With HSEsol, we obtain for ScGaP2O8 in P-4 a computed smallest direct gap of 6.820 eV.
With GGA-PBE, we obtain for LiCsH4SO5 in Cm a computed smallest direct gap of 4.968 eV.
With PBE+D3(BJ), we obtain for AlInCdO4 in R3m (shear strain of +6.75% between the [11-20] and [0001] directions) a computed smallest direct gap of 1.014 eV.
Calculations on AlIn2N3 in Cmc2_1 with HSE yield a computed smallest direct gap of 2.094 eV.